Computed values

## SrAu2In (space group P63/mmc), neutral Au vacancy, 32-atom cell
GGA-PBEsol results
electronic DOS in a window of about ±0.4 eV centered on the Fermi energy: 0.483 states/eV per atom

## Ba-Pt-Ga compound Ba2Pt3Ga (space group Pmm2, No. 25), Si-on-Ga substitution, site fraction 1/4
r2SCAN+SOC results
electronic DOS in a window of about ±0.4 eV centered on the Fermi energy: 0.481 states/eV per atom

## calcium silver phosphide CaAg4P2 (space group Cmmm, No. 65), Si-on-P substitution, x_Si = 25%
HSE results
electronic DOS in a window of about ±0.4 eV centered on the Fermi energy: 0.197 states/eV per atom

## LaHf2Pd9 (space group P4/mmm), neutral Hf-on-Pd antisite (site 3 of 4), 24-atom cell
r2SCAN+SOC results
electronic DOS in a window of about ±0.4 eV centered on the Fermi energy: 0.407 states/eV per atom

## TiMo2Al8 (space group Cm), Mg substituting for Ti, 1 in 5
HSE results
electronic DOS in a window of about ±0.4 eV centered on the Fermi energy: 0.268 states/eV per atom

## Ag-In-Al compound Ag6InAl (space group R-3, No. 148), Cd-on-In substitution, site fraction 1/4
HSE results
electronic DOS in a window of about ±0.4 eV centered on the Fermi energy: 0.246 states/eV per atom

## Lu-Ag-Sn compound LuAgSn (space group P-62m, No. 189), Au-on-Ag substitution, x_Au = 11.1%
HSE12 results
electronic DOS in a window of about ±0.4 eV centered on the Fermi energy: 0.107 states/eV per atom

## Ga3AlN2As2 (space group P1)
GGA-PBEsol results
remark: doubtful: it relaxed to a cell whose proportions differ from the given one's by over 8%
electronic DOS in a window of about ±0.4 eV centered on the Fermi energy: 0.105 states/eV per atom

## V2W (space group Fd-3m), Fe substituting for W, 12.5% Fe
HSE results
electronic DOS in a window of about ±0.4 eV centered on the Fermi energy: 0.359 states/eV per atom
DOS spin polarization near EF: 17.84 %
net spin magnetisation per cell: 5.402 μ_B
highest spin moment of any atom: 3.636 μ_B

## Rh7Al (space group Fm-3m), Au substituting for Rh (next to 2 Al and 10 Rh), 1 in 28
r²SCAN results
electronic DOS in a window of about ±0.4 eV centered on the Fermi energy: 0.946 states/eV per atom

## Ba-Ca-Zn compound BaCa4Zn (space group P4/mmm, No. 123)
r²SCAN results
electronic DOS in a window of about ±0.4 eV centered on the Fermi energy: 1.077 states/eV per atom

## molybdenum ruthenium silicide MoRu2Si (space group P4/mmm, No. 123), neutral vacancy on the Mo sublattice, cell size N_atoms = 32
vdW-DF3-opt1 results
electronic DOS in a window of about ±0.4 eV centered on the Fermi energy: 0.632 states/eV per atom